Calculations on diffusion of the pair of substitutional Al and a vacancy on Si sites along the Σ3 (111)[1-10] symmetric tilt grain boundary in fluorite NiSi2 with r²SCAN (remark: not checked against measurements) yield an energy of the defect at the boundary minus that of the same defect in bulk NiSi2 of 1.51 eV.